DFT results

- tetragonal Ag4BC (#123): HISS theoretical energy gap 0.0 eV
- rhombohedral ordered Sr0.5Ca0.5BiO3 (#146), (10-10) plane strained biaxially by -1.5%: revPBE0 theoretical energy gap 4.2 eV
- cubic As3B4N (#215): vdW-DF3-opt2 theoretical energy gap 0.2 eV
- tetragonal N2RbV (#122): PBE0+SOC theoretical energy gap 2.0 eV
- monoclinic Sc2Se3 (scandium(III) selenide) (#15): GW (G0W0 from r2SCAN) theoretical energy gap 1.8 eV [lab value: Sc2Se3 (Fddd): band gap 2.13 eV]
- orthorhombic BeCd2Hg2S5 (#44): HSE06 theoretical energy gap 1.4 eV
- elpasolite-type AgCs2F6In: DD-RSH-CAM theoretical energy gap 7.5 eV
- Mo2S2SeTe (P1): HSE03 theoretical energy gap 1.0 eV
- tetragonal As4B4GaSb (#82): DSH theoretical energy gap 1.6 eV
- layered LiCoO2 (R-3m), +2.4% uniaxial strain along [1-100]: HSE06 theoretical energy gap 4.1 eV
- SnMoO4 (I41md): HSE06 (remark: not the ground state; doubtful) theoretical energy gap 0.6 eV
- MgO (Fm-3m): LAK theoretical energy gap 5.9 eV [lab value: band gap 7.7 eV (direct, optical)]